DFT results

| Crystal | Space group | System | Method | Remark | Result |
|---|---|---|---|---|---|
| alpha-Ge | - | vacancy, at the measured lattice, charge -3, spin 1/2, about C1 symmetry, nucleus: Ge with 4 Ge at 2.45 to 2.49 Å, 4.31 Å from the atom with the most spin | PBEsol on HSE06 geometries | probably depends on the cell's size; sensitive to the k-mesh; the isotropic part lacks core polarization | isotropic ⁷³Ge hyperfine coupling a -6.81 MHz; axial ⁷³Ge hyperfine coupling b (A∥ = a + 2b) -1.79 MHz |
| V_Mo–Vac_Te defect complex in free-standing monolayer 2H-MoTe2 | - | - | HSE06 | such values missed their lab check | transition level above valence band (0/-1) 0.76 eV; transition level below conduction band (0/-1) 0.80 eV; transition level relative to the vacuum level (0/-1) -4.45 eV; transition level above valence band (-1/-2) 1.41 eV; transition level below conduction band (-1/-2) 0.16 eV; transition level relative to the vacuum level (-1/-2) -3.81 eV |
| HCN adsorbed on the Al-terminated RuAl(100) surface | - | - | rev-vdW-DF2 | this method missed its lab check | adsorption energy (negative if bound) -1.54 eV; formation energy (against CH4(g), NH3(g) and H2(g)) 1.67 eV |
| the gas-phase reaction ZnMe(NEt2) → ZnMe(NHEt) + C2H4 | - | - | CCSD(T)//PBE0-D3(BJ) | not checked against measurements | reaction enthalpy at 298 K 81.7 kJ/mol |
| diamond cubic Si | Fd-3m | interstitial Ti, charge +2, spin 1, about C3v symmetry, nucleus: Si with 4 Si at 2.35 to 2.36 Å, 5.95 Å from the atom with the most spin, mean of 3 alike | r2SCAN on HSE06 geometries | the isotropic part lacks core polarization | isotropic ²⁹Si hyperfine coupling a -4.42 MHz; axial ²⁹Si hyperfine coupling b (A∥ = a + 2b) -0.30 MHz |
| gallium zinc oxide (amorphous, 1 Ga per 2 Zn) | - | Zn atom (bonded to 3 O; to 4 O without the defect; 1.98 Å from the defect) at an O vacancy (charge 0; the missing O was bonded to 1 Ga and 3 Zn; nearest metals Zn at 1.5 Å, Ga at 1.7 Å, Zn at 2.0 Å, Zn at 3.1 Å and Zn at 3.2 Å) | LAK on r2SCAN geometries | such values missed their lab check; a learned potential made the glass | quadrupole coupling C_Q of ⁶⁷Zn -35.4 MHz |
| zinc-blende InP | - | Er on the In site, neutral, 1e20 defects/cm³ | r2SCAN + T-matrix and Boltzmann transport | this method missed its lab check | lattice thermal conductivity at 200 K 36.3 W/(m K); lattice thermal conductivity at 400 K 20.1 W/(m K); lattice thermal conductivity at 600 K 13.8 W/(m K) |
| gaseous NbCl4 | - | name: niobium tetrachloride | ωB97X-D3(BJ) | - | Nb-Cl distance (center to ligand) 2.262 Å; smallest Cl-Nb-Cl angle 106 degrees; largest Cl-Nb-Cl angle 117 degrees |